Calculated properties

compound	symmetry	method	mean density of states in a window of roughly ±0.2 eV centred on E_F [states/eV per atom]	mean Fermi velocity ⟨v_F⟩ [10⁵ m/s]
In2SbTe	P4/mmm	WC	0.362	9.343